orthorhombic-I HfO2 [Pbca] by DFT-HSE06 => computed energy gap 6.01 eV [expt.: HfO2 (monoclinic, P21/c): band gap = 5.8 eV]